First-principles data

## V₄NaO₈ (C2/m, monoclinic)
PBE+U results
formation energy per atom: -2.40 eV atom⁻¹

## PtIr (Pm3̄m, cubic)
DFT (PBE) results
formation energy per atom: 0.40 eV atom⁻¹

## Sn2Ge2Se3Te (P4/mmm)
DFT (PBEsol) results
formation energy per atom: -0.25 eV atom⁻¹

## SnGeTe₂ (C2/m, monoclinic), C2/m ordered phase
DFT (LDA) results
remark: doubtful: it includes the strain energy of another functional's geometry
formation energy per atom: -0.14 eV atom⁻¹